Calculated properties

Ta6WMo [I4/mmm] | r²SCAN | bulk modulus B_0 221 GPa